r²SCAN gives a (102)-oriented surface of C2 Ca1 Co1 (Amm2) a γ_surf of 1.18 J m⁻². r²SCAN predicts that the (331) surface of Co2ZnGe (Fm-3m) has a γ_surf of 1.68 J m⁻². r²SCAN gives the (1-20) surface of Sm4PdO7 (P-1) a γ_surf of 1.08 J m⁻². r²SCAN predicts that a (110)-oriented surface of B1 Ga24 In7 N32 (P-43m) has a γ_surf of 1.70 J m⁻².